Computed values

Formula	Symmetry	System	Method	Remark	Result	measured
monoclinic HfMnAu4	C2/m	-	PET-OMat-S (machine-learned potential)	-	GH 43.64 GPa; aggregate Young's modulus Y (VRH) 118.2 GPa; Poisson's ratio νH in the Hill approximation 0.354; polycrystalline longitudinal sound velocity 3.488 km/s; vt (polycrystal) 1.659 km/s; elastic-constant Debye temperature TD 212.7 K	-
LaMnAsO6	P312	on the lattice of LaMnSbO6	HSE06	-	minimum optical phonon frequency ω_min at the Γ point (imaginary modes negative) 99.47 cm^-1	-
monoclinic Ca4Zn2Ni3Ru	Cm	-	r2SCAN	-	atomic volume 19.2 Å3/atom	-
orthorhombic ordered InP0.4Sb0.6	Imm2	-	HSE06	-	theoretical minimum vertical band gap 0.311 eV	-
tetragonal In2Te3	I41md	-	r²SCAN+D3(BJ)-ATM+SOC	doubtful: it includes the strain energy of another functional's geometry	heat of formation -0.39 eV/atom	In2Te3 (F-43m): formation enthalpy -47 kcal/mol (298 K)
orthorhombic AgTaNbMo3	Cmm2	-	PBEsol	-	near-Fermi-level density of states (DOS, window half-width ≈ 0.2 eV) 0.765 states/eV per atom; GH 47.34 GPa; aggregate Young's modulus Y (VRH) 132.3 GPa; free-carrier plasma energy averaged over all directions 6.079 eV; orientation-averaged ρλ product 7.811 10⁻¹⁶ Ω m²; Poisson's ratio νH in the Hill approximation 0.397	-
cubic Co4Ti3Ni	Im-3m	-	PBEsol	-	minimum optical phonon frequency ω_min at the Γ point (imaginary modes negative) -80.33 cm^-1	-
Ta2AgPdAl2	C2/m	-	EAM (force field)	doubtful: it relaxed to a cell whose proportions differ from the given one's by over 8%	B0 144 GPa	-